compound & space group & system & method & Bader charge of Hf (one atom 3.2 Å from the defect's centre) [e] & Bader charge of O (one atom 3.3 Å from the defect's centre) [e] & Bader charge of Hf (one atom 3.5 Å from the defect's centre) [e] & Bader charge of Hf (one atom 3.6 Å from the defect's centre) [e] & Bader charge of Hf (one atom 3.7 Å from the defect's centre) [e] & Bader charge of O (mean over 2 atoms 3.8 Å from the defect's centre) [e] \\
\hline
monoclinic HfO2 & P21/c & S on O's site next to Si on Hf's site, charge 0, on the O site with 4 Hf at 2.14 to 2.25 Å & DFT (r2SCAN) & 2.59 & -1.29 & 2.59 & 2.66 & 2.63 & -1.33 \\